crystal; symmetry; case; method; remark; mean electron mass [electron masses]; measured
Sn2BiScSe2S3; Cm; -; GLLB-SC; -; 0.25; -
C16H16N2S4; P-1; -; HSE06+D3(BJ); doubtful; 3.71; -
BiBr2I; C2/m; -; vdW-DF; -; 0.75; -
Be6CdHgTe8; F-43m; -; GGA-PBEsol; -; 0.13; -
HgMg3Se3Te; P3m1; -; LDA; doubtful: the gap is so narrow that the bands may be inverted; 0.07; -
Cs2YbBrCl3; Cmmm; -; mTASK; -; 0.66; -
Kr; Im-3m; -; LDA; -; 0.40; Kr (solid, Fm-3m): electron mass 0.5 m_e (from Wannier series of methyl iodide impurity, impurity absorption spectra)
Li2GeCl4; I4/mmm; -; rev-vdW-DF2; -; 0.26; -
CsCl-type SrO; -; -; GGA-PBEsol; -; 0.50; SrO (Fm-3m): electron mass 0.77 m_e (polaron, Hall mobility)
Cs2CoSeSF; Cm; +2% uniaxial strain along [11-20], other dimensions held; r2SCAN+rVV10; doubtful; 0.91; -
Sc5CuSe6S2; R3m; -; r²SCAN; -; 0.76; -
Fr2AsOF5; I4mm; -; HSE; -; 0.56; -
Al3Ga3S6TeSe2; Cm; +2% biaxial strain in the (001) plane; GGA-PBEsol; -; 0.21; -
gittinsite (CaZrSi2O7); -; -; MS2; doubtful; 2.37; -
CuAsSeTe; R-3m; -; rSCAN; -; 0.11; -
C4H3F2N; Pbca; at 2 GPa; r2SCAN+D3(BJ); -; 0.64; -
LiAgC2; P-6m2; +1.5% biaxial strain in the (0001) plane; MN15-L; -; 0.36; -
Ca2WSeO8; P2/c; +2.25% uniaxial strain along [100], other dimensions held; GGA-PBEsol; -; 1.04; -
Ba3SrZn3H14; P31m; -; GGA-PBEsol; -; 0.93; -
MgBeMn2Te4; Cm; +1.5% uniaxial strain along [010]; HSE; -; 0.71; -
La2TaNbO8; C2; -1.6% biaxial strain in the (100) plane; SCAN; doubtful; 3.17; -
Mg2SiO4; P-3m1; -2.4% biaxial strain in the (0001) plane, other dimensions held; rMS-RPBEl; -; 0.41; -
GaAl5P4As2; Cm; +2% biaxial strain in the (001) plane, other dimensions held; LDA; -; 0.21; -
Sc3InO6; R3; -; GGA-PBEsol; -; 0.58; -
C6H16B2Cl4N2; P-1; +4.5% biaxial strain in the (001) plane; rVV10; -; 1.13; -
C14H8Te2; P21/c; -; HSE06+D3(BJ); -; 1.63; -
Ga5Al2Sb7; I-4m2; +1.2% uniaxial strain along [001]; GGA-PBEsol; -; 0.02; -
β-TeO3; -; -1.6% uniaxial strain along [0001]; HSE; -; 0.55; -
C4H10NO5Re; Pca21; at 2 GPa; HSEsol+SOC; doubtful; 6.67; -
α-V2O5; Pmmn; -; vdW-DF-C09; -; 2.42; -
AgBC4PN3; R3m; -1.2% uniaxial strain along [11-20]; HSE; -; 3.28; -
SiS2; P6322; -; HSE; -; 0.45; -